DFT results

Within DFT (r2SCAN), Zn_Ga (next to 6 Ga, 1 Ni and 6 Pd) in Pd₃NiGa₄ [#146] (with 25% zinc) is found to have a lattice constant a of 6.847 Å, a lattice constant c of 8.324 Å, a mean distance from the doped site to its 13 nearest neighbours of 2.762 Å and a change in volume per atom of -0.610 %.

Bi substituting for S in LaCu3S3 [R-3] (1 in 12) was studied in MACE-MPA-0 (machine-learned potential), where its substitution energy equals 2.45 eV.

Within r²SCAN+rVV10, the (112̄0) surface of PdTe (palladium monotelluride) [#160] (16.6-Å-thick slab) is found to have a work function of 4.96 eV.

Within DFT (r2SCAN), ZrTiFe2Ir2Ga2 [P-4m2] is found to have a volume of 14.0 Å³ per atom.

Within DFT (r2SCAN), Hf₄SnAsN₂ [#187] is found to have a lattice constant a of 3.335 Å and a lattice constant c of 13.20 Å.

SnGe₅SSe₅ [#6] was studied in DFT (r2SCAN), where its lattice constant a equals 6.825 Å, its lattice constant b equals 3.936 Å and its lattice constant c equals 10.72 Å.

Se_Cl (site 1 of 3) in Ru₂Cl₅Br [#38] (site fraction 1/20) was studied in HSE06+D3(BJ), where its density of states within about 0.4 eV of the Fermi level equals 0.304 states/eV per atom.

Within r²SCAN+SOC, Al_Mg in Ba₂MgAg₂ [#127] (site fraction 1/6) is found to have a density of states within about 0.4 eV of the Fermi level of 0.665 states/eV per atom.